DFT results

Ge2BiGaTe5 (P3m1, trigonal) (at 3 GPa) was studied in rVV10, where its lattice constant a equals 4.218 Å, its lattice constant c equals 16.66 Å, its density equals 6.871 g/cm³, its mean distance to the nearest neighbour equals 2.944 Å and its mean distance from the Bi site to its 6 nearest neighbours equals 3.161 Å. Within PBE, La2FeAlO6 (R-3, rhombohedral) (remark: not the ground state) is found to have a lattice constant a of 5.537 Å, a lattice constant c of 13.37 Å, a density of 6.410 g/cm³, a mean distance to the nearest neighbour of 2.036 Å, a shortest distance from Al to its first shell of neighbours of 1.924 Å and a longest distance from Al to its first shell of neighbours of 1.924 Å. SnSiGe2 (P3m1, trigonal) (-1.5% axial strain in the [1-100] direction) was studied in PBE, where its lattice constant a equals 4.136 Å, its lattice constant c equals 20.57 Å, its density equals 4.729 g/cm³, its mean distance to the nearest neighbour equals 2.497 Å, its shortest distance from Si to its first shell of neighbours equals 2.420 Å and its longest distance from Si to its first shell of neighbours equals 2.518 Å. Within r²SCAN, VMo2IrO8 (Imm2, orthorhombic) (at 10 GPa) is found to have a lattice constant a of 6.662 Å, a lattice constant b of 6.618 Å, a lattice constant c of 5.575 Å, a density of 7.608 g/cm³, a mean distance to the nearest neighbour of 1.899 Å and a mean distance from the Mo site to its 6 nearest neighbours of 1.972 Å.